rhombohedral RbNa₂NpI₆ (R3) was studied in r²SCAN+U, where its centre of gravity of the occupied I 5p states with respect to the top of the valence band equals -1.55 eV.

monoclinic Rb₂BaThSe₄ (P2/m) was studied in r²SCAN+rVV10, where its centre of gravity of the occupied Th 5f states with respect to the top of the valence band equals -0.80 eV, its number of 4p electrons per selenium atom in filled states equals 5.0 and its centre of gravity of the occupied Se 4p states with respect to the top of the valence band equals -1.16 eV.

trigonal KCdAcCl₆ (P-31c) was studied in r²SCAN+rVV10, where its centre of gravity of the occupied Ac 5f states with respect to the top of the valence band equals -0.93 eV, its number of 3p electrons per chlorine atom in filled states equals 5.6 and its centre of gravity of the occupied Cl 3p states with respect to the top of the valence band equals -0.85 eV.

Within r²SCAN+rVV10, RbPmTe2 (R-3m) is found to have a centre of gravity of the occupied Te 5p states with respect to the top of the valence band of -1.54 eV.